First-principles data

| Compound | System | Theory | Remark | Log10 of the Eyring rate per bond in s⁻¹ (80 °C, 1 mol/L of etchant) | Log10 of the Eyring rate per bond in s⁻¹ (160 °C, 1 mol/L of etchant) |
|---|---|---|---|---|---|
| hydrolytic cleavage of the silicon–oxygen bond of the SiO2 model compound Si(OH)2F-OSi(OH)3 by H3O⁺ in aqueous acid | etchant 1 mol dm⁻³, 1 additional explicit solvent water, associative mechanism | PBE0-D3(BJ)/SMD//B3LYP-D4 | this method missed its lab check; the change with temperature is unreliable; with so few waters the barrier may be far off | -2.1 | -1.1 |